Computed values

Ca2Ni3Ge2 in Pmma by r2SCAN -> plasma frequency ω_p 2.88 eV, rms band velocity at the Fermi level 3.17 ×10⁵ m/s, figure of merit ρ_0λ 20.6 ×10⁻¹⁶ Ω m², minimum plasma frequency 1.17 eV, ħω_p (max) 3.77 eV, best-axis ρλ 12.9 ×10⁻¹⁶ Ω m²
Co5 Cu1 Te8 in F-43m by r2SCAN -> plasma frequency ω_p 2.18 eV, rms band velocity at the Fermi level 4.40 ×10⁵ m/s, figure of merit ρ_0λ 49.8 ×10⁻¹⁶ Ω m², spin polarisation of the current 96 %
Zr3Co2 in C2/m by r2SCAN -> plasma frequency ω_p 2.44 eV, rms band velocity at the Fermi level 2.42 ×10⁵ m/s, figure of merit ρ_0λ 21.4 ×10⁻¹⁶ Ω m², minimum plasma frequency 1.97 eV, ħω_p (max) 2.97 eV, best-axis ρλ 15.5 ×10⁻¹⁶ Ω m²
Ta4WGeB2 in I4/mcm by r2SCAN -> plasma frequency ω_p 3.39 eV, rms band velocity at the Fermi level 5.19 ×10⁵ m/s, figure of merit ρ_0λ 24.3 ×10⁻¹⁶ Ω m², minimum plasma frequency 3.34 eV, ħω_p (max) 3.49 eV, best-axis ρλ 23.6 ×10⁻¹⁶ Ω m²
Ni1 Sb2 Ti5 in I4/mcm by r2SCAN -> plasma frequency ω_p 2.07 eV, rms band velocity at the Fermi level 1.73 ×10⁵ m/s, figure of merit ρ_0λ 22.5 ×10⁻¹⁶ Ω m², minimum plasma frequency 1.64 eV, ħω_p (max) 2.74 eV, best-axis ρλ 14.1 ×10⁻¹⁶ Ω m²
Ca2 In2 Y1 in Pnma by r2SCAN -> plasma frequency ω_p 1.97 eV, rms band velocity at the Fermi level 2.86 ×10⁵ m/s, figure of merit ρ_0λ 39.0 ×10⁻¹⁶ Ω m², minimum plasma frequency 1.50 eV, ħω_p (max) 2.26 eV, best-axis ρλ 32.4 ×10⁻¹⁶ Ω m²
Fe3 Ga1 Mn1 in P2_1/m by r2SCAN -> plasma frequency ω_p 4.91 eV, rms band velocity at the Fermi level 4.75 ×10⁵ m/s, figure of merit ρ_0λ 12.2 ×10⁻¹⁶ Ω m², minimum plasma frequency 4.59 eV, ħω_p (max) 5.10 eV, best-axis ρλ 10.3 ×10⁻¹⁶ Ω m²
Mg1 Rh4 Zn2 Zr1 in P4/mmm by r2SCAN -> plasma frequency ω_p 4.71 eV, rms band velocity at the Fermi level 5.98 ×10⁵ m/s, figure of merit ρ_0λ 13.5 ×10⁻¹⁶ Ω m², minimum plasma frequency 4.67 eV, ħω_p (max) 4.74 eV, best-axis ρλ 13.3 ×10⁻¹⁶ Ω m²
Y2Ru3Pt in R-3m by r2SCAN -> plasma frequency ω_p 3.26 eV, rms band velocity at the Fermi level 3.83 ×10⁵ m/s, figure of merit ρ_0λ 19.9 ×10⁻¹⁶ Ω m², minimum plasma frequency 1.67 eV, ħω_p (max) 3.81 eV, best-axis ρλ 14.7 ×10⁻¹⁶ Ω m²
Y2ScAu in Imm2 by r2SCAN -> plasma frequency ω_p 3.25 eV, rms band velocity at the Fermi level 3.59 ×10⁵ m/s, figure of merit ρ_0λ 18.0 ×10⁻¹⁶ Ω m², minimum plasma frequency 2.83 eV, ħω_p (max) 3.82 eV, best-axis ρλ 15.4 ×10⁻¹⁶ Ω m²
Ga4 Rh3 in R-3m by r2SCAN -> plasma frequency ω_p 5.27 eV, rms band velocity at the Fermi level 5.90 ×10⁵ m/s, figure of merit ρ_0λ 11.3 ×10⁻¹⁶ Ω m², minimum plasma frequency 4.11 eV, ħω_p (max) 5.76 eV, best-axis ρλ 9.06 ×10⁻¹⁶ Ω m²
Au1 C2 Sb1 Sc4 in P-6m2 by r2SCAN -> plasma frequency ω_p 3.88 eV, rms band velocity at the Fermi level 5.31 ×10⁵ m/s, figure of merit ρ_0λ 20.3 ×10⁻¹⁶ Ω m², minimum plasma frequency 1.14 eV, ħω_p (max) 4.68 eV, best-axis ρλ 14.2 ×10⁻¹⁶ Ω m²